Simulation summary

Compound, Symmetry, Functional, Result
NbRuRhIr, Pmmm, DFT-r2SCAN, states at the Fermi level 0.69 per eV per atom
CrFeIr2, "Pmmm, No. 47", DFT-r2SCAN, interband ε2 (3 eV) 28; interband ε2 (5 eV) 8.3
C6H14F4HfN2O2, "C2/c, No. 15", r2SCAN+rVV10, electron density of states mass 20 m_e; effective density of conduction states at 300 K 2.2e+21 per cm³; distance to the next conduction band 0.00 eV; hole mass 14 m_e; hole density of states mass 12 m_e; effective density of valence states at 300 K 1e+21 per cm³
Sc10Si3As3, P-62m, DFT-r2SCAN, mean Bader basin volume (Sc) 12.9 Å³; mean Bader basin volume (Si) 30.3 Å³; mean Bader basin volume (As) 29.3 Å³
Ta3CuAl2C, Fd-3m, DFT-r2SCAN, shear modulus 142 GPa; Young's modulus 347 GPa; Poisson ratio 0.22; density 11.3 g/cm³; hydrostatic bulk modulus 207 GPa; universal anisotropy index 0.06
MgGeF6, Fm-3m, DFT-r2SCAN, mean Bader basin volume (Mg) 4.5 Å³; mean Bader basin volume (Ge) 5.3 Å³; mean Bader basin volume (F) 15.0 Å³
TlInGeF6, "P3m1, No. 156", DFT-r2SCAN, nearest neighbours (Ge–F) 1.81 Å; nearest neighbours (In–F) 2.91 Å; nearest neighbours (Tl–F) 2.94 Å
Rb5CuP2, R-3m, r2SCAN+rVV10 shifted to the HSE06 gap, calculated onset above band gap 0.71 eV; onset of direct absorption at 10 per μm 2.57 eV; direct absorption at 589 nm 0.36 per μm; efficiency of an ideal solar cell 0.5 μm thick by direct absorption 12.4 %
Eu3HgO, "Pm-3m, No. 221", r2SCAN+rVV10, states at the Fermi level 1.26 per eV per atom
Sr2Rh5Cu5, Pmmm, DFT-r2SCAN, magnetic moment 0.00 μB/atom
SrY2Ga2, "P4/mbm, No. 127", DFT-r2SCAN, calculated band gap 0.00 eV
Ca2MgCu3, "R-3m, No. 166", DFT-r2SCAN, mean Bader basin volume (Ca) 14.8 Å³; mean Bader basin volume (Mg) 9.4 Å³; mean Bader basin volume (Cu) 25.7 Å³
BaMg9Ga2, "I41/amd, No. 141", DFT-r2SCAN, interband ε2 (0.5 eV) 82; interband ε2 (0.75 eV) 68; interband ε2 (1 eV) 68; interband ε2 (1.25 eV) 59; interband ε2 (1.5 eV) 46; interband ε2 (2 eV) 24
SrHfRh2, "P4/mmm, No. 123", DFT-r2SCAN, permittivity at 633 nm (ε1) -2.5; permittivity at 633 nm (ε2) 12
LaIr2GeAs, "P4/nmm, No. 129", DFT-HSE06, calculated band gap 0.00 eV
HoPtSi, "Pnma, No. 62", DFT-r2SCAN, shear modulus 69.4 GPa; Young's modulus 180 GPa; Poisson ratio 0.29; density 11.7 g/cm³; hydrostatic bulk modulus 143 GPa; universal anisotropy index 0.27